Calculated properties

| Compound | Space group | System | Theory | Remark | Result |
|---|---|---|---|---|---|
| Σ9 (114)[1-10] symmetric tilt grain boundary in bcc Nb | - | - | RPBE | not checked against measurements; a lower structure may exist | work of separation per unit area 3.29 J/m^2 |
| zinc-blende ZnS | - | substitutional aluminum on the zinc site (Al_Zn), in its lowest form at each charge | HSE06 | not checked against measurements | formation energy relative to the unstrained crystal at -1.5% hydrostatic volume strain, charge +1, Fermi energy at the valence band edge 15 meV; formation energy relative to the unstrained crystal at +1.5% hydrostatic volume strain, charge +1, Fermi energy at the valence band edge -15 meV; strain-induced shift in formation energy under -2% in-plane biaxial strain on (001), q = +1, EF = E_VBM 74 meV; strain-induced shift in formation energy under +2% in-plane biaxial strain on (001), q = +1, EF = E_VBM 78 meV; strain-induced shift in formation energy for charge state q = +1 with EF at the valence band maximum, uniaxial stress along [110], ε = -1% 46 meV; strain-induced shift in formation energy for charge state q = +1 with EF at the valence band maximum, uniaxial stress along [110], ε = +1% 21 meV |
| amorphous Ga-Zn-O with Ga:Zn = 1:2 | - | Zn atom (neighbours O at 1.90, 1.97, 2.03 and 2.27 Å; H at 1.85 Å; nearest metal Zn at 2.91 Å; 1.85 Å from the defect) at interstitial H (charge 0; as H on metal; nearest metals Zn at 1.7 Å, Zn at 1.9 Å, Ga at 2.9 Å, Zn at 3.6 Å and Ga at 3.7 Å) | HSE06 on r2SCAN geometries | a learned potential made the glass; the structure isn't a minimum in HSE06; the isotropic part lacks core polarization; this form is never the stable one in HSE06 | Fermi contact term a_iso for ⁶⁷Zn -44.9 MHz; principal ⁶⁷Zn hyperfine coupling constant of smallest magnitude -33.6 MHz; ⁶⁷Zn HFC tensor principal value of intermediate magnitude -45.7 MHz; zinc-67 principal hyperfine parameter A of largest magnitude -55.3 MHz |
| hydroxylated wurtzite ZnO(0001), with 5.6 bridging OH per nm², after adsorbing 7.4 HCl per nm² | - | 1.08 nm² cell | r2SCAN+rVV10 | a rebuilt layer, which a real surface needn't reach; the polar slab has an unscreened field | avg. Bader partial charge, added H on 1 O 0.57 e; d(H-O), mean for added H bonded to 1 O 0.969 Å |
| gaseous SnFI3⁺ | - | doublet, cation of: fluorotriiodotin | ωB97X-D3(BJ) | - | lowest integrated spin density on a single I atom (Hirshfeld partitioning) -0.01; highest Hirshfeld atomic spin density on any I atom 0.50 |
| gas-phase reaction SiH3(NHEt) → SiH4 + HN=CHMe | - | - | ωB97M-V//PBE0-D3(BJ) | not checked against measurements | reaction enthalpy ΔHr at T = 298 K 130.3 kJ mol⁻¹; Gibbs free energy change of the reaction at 298 K and 1 bar 91 kJ mol⁻¹; Gibbs free energy change of the reaction at 500 K and 1 bar 63 kJ mol⁻¹; Gibbs free energy change of the reaction at 700 K and 1 bar 35 kJ mol⁻¹ |
| ReO₂ → ReO + O (gas phase) | - | - | B2GP-PLYP-D3(BJ)//ωB97X-D3(BJ) | not checked against measurements; a ground state's spin is unsure; lacks the spin-orbit correction | BDE(0 K) 6.99 eV |
| aqueous cleavage of the Si-H bond of Si(SiH3)(CH3)(OH)-H (a cluster model of silicon with carbon) by water | - | 3 further explicit waters, in pure water, associative path | LC-ωPBE-D3(BJ)/SMD//B3LYP-D4 | this method missed its lab check; in ωB97M-V/SMD it lies below a neighboring minimum, so is no barrier from that side | ΔG_TS1 referenced to the separate reactants (Si–O bond making and H transfer, T = 25 °C) 107.0 kJ mol⁻¹ |
| Al₃Ti (titanium trialuminide) | I4/mmm | (213)-oriented surface, outer planes as cut: Ti/Al/Al/Al at depths of 0.0/0.4/0.7/1.1 Å, axes: 3.8 × 3.8 × 8.6 Å | r2SCAN+rVV10//rev-vdW-DF2 | not checked against measurements | WF 3.77 eV |
| O interstitial in an amorphous In-Ga mixed oxide (In:Ga = 1:1 by moles of metal) | - | at a site where it rests at charge 0 as a peroxide ion, with O bonded to Ga at 1.90 Å, In at 2.43 Å, and O bonded to In at 2.12 Å, In at 2.14 Å, Fermi level at the conduction band minimum, against ½O2 | HISS | a learned potential made the glass; not checked against measurements, and a related check on crystals missed; one site in one model | defect formation energy, q = 0 0.92 eV; defect formation energy, q = -2 -1.21 eV |
| a-InGaZnO (In:Ga:Zn = 2:2:1) | - | In atom (bonded to 6 O; 2.90 Å from the defect) at interstitial H (charge +1; as a hydroxyl; nearest metals Ga at 2.5 Å, In at 2.7 Å, Ga at 2.8 Å, Zn at 2.8 Å and In at 2.9 Å) | HSE06 on r2SCAN geometries | such values missed their lab check, which had only other elements; a learned potential made the glass | ¹¹⁵In NQCC (C_Q) 99 MHz |
| a-InGaZnO (In:Ga:Zn = 1:3:6) | - | O atom (bonded to 1 In and 3 Zn; 2.87 Å from the defect) at an O vacancy (charge 0; the missing O was bonded to 1 In and 2 Zn; nearest metals Zn at 1.6 Å, Zn at 1.7 Å, In at 1.9 Å, Zn at 3.0 Å and Zn at 3.0 Å) | LAK on r2SCAN geometries | such values missed their lab check; a learned potential made the glass | C_Q (e²qQ/h) of ¹⁷O -2.78 MHz |
| polar orthorhombic (Pca21) Hf0.5Zr0.5O2 with Pb on 9.38% of the cation sites and compensating vacancies on 4.69% of the O sites | - | stress-free, one quasi-random Zr15Hf14Pb3O61 cell | r2SCAN+rVV10 | - | cell volume per cation 34.19 Å3; mean polar shift of the anions from ideal fluorite positions 0.275 Å |
| P21/c Hf₀.₅Zr₀.₅O₂ with 6.25% of the cations replaced by Sc and 3.12% by W | - | stress-free, one quasi-random Zr15Hf14Sc2WO64 cell | r2SCAN+rVV10 | - | monoclinic angle β 99.2 deg; cell volume per cation 34.47 Å3 |
| a-InGaZnO (In:Ga:Zn = 1:4:1) | - | O atom (bonded to 1 In and 2 Ga at 1.82 to 2.08 Å), defect-free, quenched sample 1 | r2SCAN with semicore states | such values missed their lab check; a learned potential made the glass | C_Q (e²qQ/h) of ¹⁷O 5.30 MHz |
| α-quartz silicon(IV) oxide | - | iron in an interstitial position (Feᵢ), in the lowest form on its migration path | PBEsol | the supercell may bias an open shell's anisotropy; not checked against measurements | minimum eigenvalue of the elastic dipole tensor P(q = +1), electron chemical potential at the VBM (positive for a defect that expands the host) 0.5 eV; intermediate principal value of the elastic dipole tensor (positive = expansive) for charge state +1, Fermi level at the VBM 1.0 eV; P_max(q = +1, EF = E_VBM), largest eigenvalue of the elastic dipole tensor (positive = expansion) 4.1 eV |
| the gas-phase dissociative electron attachment e⁻ + CuCl(NH2) → Cu(NH2) + Cl⁻ | - | - | PBE0-D3(BJ)//ωB97X-D3(BJ) | not checked against measurements; the double hybrid and the other functionals disagree | thermodynamic threshold energy at 0 K 0.13 eV |
| gas-phase dissociation ZrCl3(OPh) → ZrCl3 + OPh | - | - | r2SCAN-D4//ωB97X-D3(BJ) | not checked against measurements | BDE(0 K) 4.09 eV |
| hydroxylated m-HfO₂(-111) (2.3 terminal OH and 2.3 μ-OH per nm²) | - | band of the O-H stretch of hydrogen-bonded OH bonded to two Hf (the higher in wavenumber of 2 such; one mode per cell) at the reacting site before the step (O)2HfCl2* + H2O → (O)2HfCl(OH)* + HCl (earlier: HfCl4 binds at O-H and loses Cl as HCl, then the grafted group loses Cl as HCl to another O-H), 1.3 nm² cell | r2SCAN+rVV10 | such values missed their lab check in r2SCAN+rVV10; rough for a hydrogen-bonded group | fundamental frequency in the Morse oscillator model 3243 cm^-1 |
| a 5-atom Mo cluster on bare NiAl(110) | - | unreacted with the surface | RPBE | the same calculation in r2SCAN+rVV10 missed its lab check | energy of the heaped or upright form less the flat-lying form -0.10 eV |
| fragmentation of surface-bound Co(CO)₃(NO) into Co(CO)₃ and NO adsorbates on Si-terminated CoSi₂(111) after preadsorption of 2.7 × 10¹⁴ O atoms/cm² | - | 1.12 nm² cell | rev-vdW-DF2 | this method missed its lab check on clean surfaces' barriers; the surface itself rearranges; the clean surface's value is doubtful; DFT didn't follow the whole path | transition-state destabilisation relative to the clean surface, both energies referenced to the gas (positive = less stable) 0.12 eV |
| an isolated pair of neutral Na and P atoms | - | lowest electronic state found, relative to the separate atoms | scalar-relativistic r2SCAN | not checked against measurements | two-body interaction energy at 0.8 Å separation 96.99 eV; two-body interaction energy at 0.9 Å separation 61.05 eV; two-body interaction energy at 1 Å separation 40.13 eV; two-body interaction energy at 1.1 Å separation 27.41 eV; two-body interaction energy at 1.2 Å separation 19.33 eV; two-body interaction energy at 1.3 Å separation 13.97 eV |
| cleavage of the Si–O bond in Si(OH)₃-OH by aqueous H₃PO₄ | - | 3 further explicit waters, etchant at 1 mol/L, an alternative to the lowest path found, associative path | ωB97M-V/SMD//B3LYP-D4 | this method missed its lab check | largest free energy barrier at 25 °C measured from the reactants or any preceding minimum 62.5 kJ mol⁻¹ |
| AlCl/Ru(0001) | - | - | detailed balance with unit sticking on rev-vdW-DF2 | this method missed its lab check on binding energies | log10 k_des (s⁻¹) at 200 °C -16.3; log10 k_des (s⁻¹) at 300 °C -10.8; log10 k_des (s⁻¹) at 400 °C -6.9 |
| Pt_5 cluster on TiN(111) with NH at 100% of the next-layer N sites | - | - | r2SCAN+rVV10 | an idealized termination; this method missed its lab check; reactions weren't searched for, so a lower one may exist | energy of the configuration with broken surface bonds relative to the lowest-energy intact one -0.28 eV |
| β-trisilicon tetranitride | - | pair made of substitutional phosphorus on the silicon site and substitutional phosphorus on the silicon site (P_Si–P_Si), charge 0, Cs symmetry, local vibrational mode: the highest of 4, mainly a stretch of N-P | r²SCAN | - | harmonic frequency 1263 cm^-1; ν̃_harm (¹⁴N → ¹⁵N at an N 1.54 Å from the defect P) 1232 cm^-1 |
| single Ru atom on suspended monolayer h-BN with a B monovacancy, 4% biaxial tension applied | - | at the transition state for passing through | r2SCAN+rVV10 | - | out-of-plane distance from the centre plane of the sheet 0.00 Å; Ru Bader charge 1.01 e; m_Hirshfeld(Ru) 0.76 μ_B; net spin magnetization 1 μ_B; minimum Ru–N separation 1.80 Å; E_def(sheet) 0.41 eV |
| InGaZnO₄ (indium gallium zinc oxide) | P2/m | substitutional mercury on the gallium site (Hg_Ga), Ga and Zn ordered in rows, charge 0, spin 1/2, about Cs symmetry, nucleus: O with 1 Hg at 2.09 Å and 3 In at 2.19 to 2.22 Å, 4.27 Å from the atom with the most spin | r2SCAN on HSE06 geometries | in a test radical the isotropic part was over 25% off the all-electron value | ¹⁷O isotropic hyperfine coupling constant -36.7 MHz; ¹⁷O axial hyperfine parameter b with A∥ = a + 2b -23.9 MHz |
| single Ti atom on a suspended 1T-PtSe₂ monolayer containing a single Pt vacancy | - | - | rev-vdW-DF2 on r2SCAN+rVV10 geometries | the same calculation in r2SCAN+rVV10 missed its lab check; may not be converged; the atom pulls one of the sheet's from its place; a much deeper state that heals the lattice may be missing | Eb at the lowest-energy site, relative to the free atom (positive = bound) 10.24 eV |
| ceria (ceric oxide) | Fm-3m | substitutional boron on the cerium site (B_Ce) | r²SCAN | - | B–O nearest-neighbour bond length for charge +3 1.44 Å; Δr(B) from the lattice site, q = +3 1.01 Å; B–O nearest-neighbour bond length for charge -1 1.37 Å; Δr(B) from the lattice site, q = -1 1.37 Å |
| ZrO₂ (zirconium(IV) oxide) | Pca2₁ | manganese in an interstitial position (Mnᵢ) | HSE06 | a lower state may be missing; less sure for a partly filled d or f shell; a charge may not be stable; the host's gap may be too narrow; this method missed its lab check | (+/0) level relative to the valence band maximum 4.37 eV; (+/0) level's depth below the conduction band minimum 1.16 eV; (0/-) level relative to the valence band maximum 4.48 eV; (0/-) level's depth below the conduction band minimum 1.05 eV |
| *CHC → *C2 + *H on the Al/Ir-terminated IrAl(110) facet | - | - | RPBE//rev-vdW-DF2 | - | activation energy from the adsorbed reactant 1.14 eV |